We ran r2SCAN meta-GGA on a (010)-oriented surface of Sr₂Cu (Pnma) (film 6.4 angstroms in thickness) and found that its vacuum work function is 2.72 eV.
When a (110)-cut slab of Mg₃Ir₂Ag (approximately 11 Å thick, indexed in the ordered unit cell, with Cu on the outermost Ag sites) is calculated with DFT (PBEsol), the vacuum work function is 4.37 eV.
We ran DFT (PBEsol) on a (100)-oriented surface of TaMo₂B₂ (P4/mbm) (film 6.1 angstroms in thickness) and found that its vacuum work function is 4.52 eV.
When the (10-10) surface of BaAu5 (P6/mmm) (4.0 Å film) is calculated with rev-vdW-DF2, the vacuum work function is 5.00 eV.
We ran DFT (PBEsol) on a (100)-oriented surface of V₄Al₃ (I4/mmm) (film 4.7 angstroms in thickness) and found that its vacuum work function is 3.72 eV.
When a (110)-oriented surface of Y₄AgZn (P4/mmm) (film 7.5 angstroms in thickness) is calculated with HSE06 hybrid DFT, the vacuum work function is 2.96 eV.
When the (101) surface of Ti3ZnAl2 (P4/mmm) (10.8 Å film) is calculated with r2SCAN meta-GGA, the vacuum work function is 3.90 eV.
When the (100) surface of HfCoAs (Pnma) (9.6 Å film) is calculated with mBEEF, the vacuum work function is 4.62 eV.
We ran DFT (PBEsol) on a (101̄0)-cut slab of Co₂Ni₂Cu (approximately 8 Å thick, indexed in the ordered unit cell, with Pt on the outermost Ni sites) and found that its vacuum work function is 4.81 eV.
We ran GAM on a (100)-oriented surface of CaCuAl (Pnma) (film 3.5 angstroms in thickness) and found that its vacuum work function is 3.06 eV.
When a (101)-oriented surface of In₂AlTe₄ (I4̄2m) (film 5.7 angstroms in thickness) is calculated with r2SCAN meta-GGA, the vacuum work function is 4.05 eV.
When a (101̄0)-cut slab of MgCu₃Zn₂ (roughly 11 Å in thickness, outermost Cu sites occupied by Ag) is calculated with r2SCAN meta-GGA, the vacuum work function is 4.24 eV.
When a (110)-oriented surface of FeCo₄Ge (C2/m) (film 12.6 angstroms in thickness) is calculated with HSE06 hybrid DFT (remark: doubtful), the vacuum work function is 4.16 eV.
We ran r2SCAN meta-GGA on the (001) surface of TaNb3O8 (Immm) (10.5 Å film) and found that its vacuum work function is 3.71 eV.
We ran HSE06 hybrid DFT on a (101̄0)-oriented surface of La₃RhAl₃Ge₂ (P6̄2m) (film 6.2 angstroms in thickness) and found that its vacuum work function is 3.03 eV.
We ran r2SCAN meta-GGA on the (101) surface of Nb4BSi (P4/mcc) (3.8 Å film) and found that its vacuum work function is 3.74 eV.